- low-density non-crystalline InGaZnO$_4$ (mass density 5.24 g/cm³), Ga atom (neighbours O at 1.83, 1.85 and 1.90 Å; H at 1.60 Å; nearest metal Zn at 3.13 Å; 1.6 Å from the defect) at an O vacancy holding one H (charge +1; as H on metal; the missing O was bonded to 2 In, 1 Ga and 1 Zn; nearest metals Ga at 1.8 Å, Zn at 2.0 Å, In at 2.5 Å, In at 3.1 Å and In at 3.7 Å): r2SCAN ΔSCF (remark: not checked against measurements; a learned potential made the glass; without the cell's charged background, about 0.2 eV higher per unit of positive charge) core-level Ga 2p binding-energy shift (relative to its element's mean in the defect-free film) -0.18 eV